Calculated properties

crystal	space group	case	functional	result
orthorhombic Au2Cs4AsP	Amm2	-2.4% uniaxial strain along [100], other dimensions held	PBEsol	hole effective mass mh* harmonically averaged over directions 0.762 m0; energy difference ΔE with respect to the unstrained lattice 1.557 meV/atom; applied uniaxial stress (σ > 0 for tension) -0.606 GPa
AuS2Cl	C2221	-0.5% uniaxial strain along [100]	TASK	hole effective mass mh* harmonically averaged over directions 1.479 m0
hexagonal SrSi4O9	P-6c2	-	LAK	hole effective mass mh* harmonically averaged over directions 2.010 m0
monoclinic GaInBa2O5	Cm	+1% biaxial strain in the (001) plane	mBJ	hole effective mass mh* harmonically averaged over directions 4.308 m0